* gas-phase reaction AlMe2(NiPr2) → AlHMe2 + iPrN=CMe2: transition-state theory on ωB97M(2)//PBE0-D3(BJ) (remark: not checked against measurements; the saddle lies below the separated products) lg(k∞/s⁻¹) at T = 200 °C -1.7, lg(k∞/s⁻¹) at T = 300 °C 1.0, lg(k∞/s⁻¹) at T = 400 °C 2.9
* MoO2Cl2 adsorbed on fluorinated rutile GeO2(110) with 5.6 terminal and 5.6 bridging F per nm², adsorbed as the whole molecule, 0.93 per square nanometre: r²SCAN+rVV10 (remark: not checked against measurements; depends on the slab's thickness; at best metastable, as a reacted form is lower in r2SCAN+rVV10) adsorption energy, defined as E(adsorbate/surface) − E(surface) − E(free adsorbate) -0.50 eV
* ruthenium monoaluminide (Pm-3m), Ca_Al defect: r²SCAN (remark: not checked against measurements) solution energy of Ca relative to bulk Ca and bulk Al 3.79 eV
* wurtzite gallium mononitride, Cd_Ga-Cd_Ga associate, total spin moment of 3 μB in the +1 charge state and 2 μB in the 0 charge state: HISS (remark: the spin is unsure; this method missed its lab check) (1+/0) CTL above the VBM 0.28 eV, (1+/0) CTL below the CBM 3.78 eV